Calculated properties

Within MACE-MPA-0+D3(BJ) (machine-learned potential), the point defect Ge_Bi (next to 6 S) in ordered BiSbS₁.₅Te₁.₅ [Cm] (site fraction 1/6) is found to have an energy of substitution of 0.44 eV. Bi₂Al₄O₉ [Pbam] was studied in r2SCAN, where its formation enthalpy equals -2.71 eV atom⁻¹. Mg2AgAu [P4/mmm] was studied in vdW-DF-cx, where its cell volume per atom equals 17.7 Å³/atom. The point defect Al_Ge (site 1 of 2) in HfSnGe₂O₈ [I-4] (site fraction 1/8) was studied in PBE, where its a-axis length equals 4.867 angstrom, its unit cell dimension c equals 10.78 angstrom, its average bond length at the dopant site (4 nearest neighbors) equals 1.821 angstrom and its relative change in mean atomic volume equals -0.009 %. Within PET-OMAD-S (machine-learned potential), TiNbCN [I-4m2] is found to have a formation enthalpy of -1.23 eV atom⁻¹. Within PBEsol, the point defect Tiᵢ⁰ in Ti₃Ta₃Al₂C₄ [P-3m1] (48-atom simulation cell) is found to have an electronic density of states near the Fermi level (within about 0.4 eV) of 0.356 states/eV per atom. Within PBE, B20 RuSi (remark: doubtful: it includes the strain energy of another functional's geometry) is found to have a formation enthalpy of -0.60 eV atom⁻¹. Experimentally, RuSi (phase not stated) has a formation enthalpy of -67 kJ/mol, or -0.347 eV/atom (298 K). The point defect Hf_Zr⁰ (site 3 of 3) in ordered Hf₀.₂₅Zr₀.₇₅O₂ [P1] (36-atom supercell, elemental reference states) was studied in vdW-DF-C09 (remark: doubtful: it includes the strain energy of another functional's geometry), where its ΔEf equals -0.16 eV.